{"formula": "α-Al2O3", "sg": "R-3c", "case": "N_O-Si_Al pair, charge +1, spin 1/2, about C1 symmetry, nucleus: Al with 5 O at 1.82 to 1.99 Å and 1 N at 2.16 Å, 2.16 Å from the atom with the most spin", "xc": "DD-PBE0 on HSE06 geometries", "remark": "the isotropic part lacks core polarization", "isotropic ²⁷Al hyperfine coupling a [MHz]": 1.43, "axial ²⁷Al hyperfine coupling b (A∥ = a + 2b) [MHz]": 3.60}
{"formula": "2H-AlN", "case": "Ir_Al, charge -1, spin 3/2, about C3v symmetry, nucleus: Al with 4 N at 1.84 to 1.91 Å, 3.01 Å from the atom with the most spin, mean of 3 alike", "xc": "HSE06", "remark": "the isotropic part lacks core polarization", "isotropic ²⁷Al hyperfine coupling a [MHz]": 3.79, "axial ²⁷Al hyperfine coupling b (A∥ = a + 2b) [MHz]": 0.56}